Computed values

We ran HSE06 on a (11$\bar{2}$0)-oriented slab of Ir$_{2}$CoAl (about 8 Å thick, with Cu for the outermost Al) (remark: doubtful) and found that its WF is 4.64 eV.
When F at the O position in YAgPd$_{6}$O$_{8}$ [Pm$\bar{3}$] (1 in 16) is calculated with SevenNet-0 (machine-learned potential), the substitutional energy is -0.69 eV.
When the K(Ba) defect in BaPdAlSi2 [I-4m2, tetragonal] (1 out of 5) is calculated with TM (remark: doubtful: it includes the strain energy of another functional's geometry), the substitutional energy is 1.81 eV.
When Cu$_{2}$SnCl$_{6}$ [R$\bar{3}$] is calculated with PET-OMat-S+D3(BJ) (machine-learned potential), the C$_{44}$ is 8.46 GPa and the Poisson's ratio ν$_{H}$ in the Hill approximation is 0.248.